SevenNet-0 (machine-learned potential) run on AuGaS2 in R-3m, rhombohedral finished: volume = 21.1 Å³/atom
LDA run on Al3B2P4As in Cm, (010) surface, 5.3 Å film (remark: doubtful: it includes the strain energy of another functional's geometry) finished: surface energy = 1.18 J/m2
r²SCAN run on Mo2Ga2C in P6_3/mmc, hexagonal, Al_Mo, 1/16 substitution finished: density of states within about 0.4 eV of the Fermi level = 0.393 states/eV per atom
AM05 run on VH4O2Cl2 in C2/m, monoclinic (remark: not the ground state) finished: magnetic moment = 0.33 μB/atom
r2SCAN+rVV10 run on Ge2SbPTe6 in Pm, monoclinic finished: density of states within about 0.4 eV of the Fermi level = 0.435 states/eV per atom, energy of mixing from GeSbTe3 and GePTe3 in the P21/m structure = 13.58 meV/atom
r²SCAN run on Mg3V2O8 in Cmce, orthorhombic, Ge_V, 1/4 substitution finished: calculated widest gap near the Fermi level = 3.142 eV, calculated gap between filled and empty levels = 0.021 eV [experiment: undoped Mg3V2O8 (Cmce): optical gap 3.85 eV (fundamental absorption boundary, optical absorption)]
PBEsol+D3 run on γ′-GaSe in R-3m, sheet, 3 layers finished: ionization potential = 5.23 eV [experiment: GaSe (phase not stated): ionisation energy 5.4 eV]
PET-MAD-S 1.6 (machine-learned potential) run on In3GaSbAs3 in Pm, monoclinic (remark: doubtful: the cell and its end members may not have kept one structure) finished: energy of mixing from In3GaAs4 and In3GaSb4 in the Amm2 structure = 23.56 meV/atom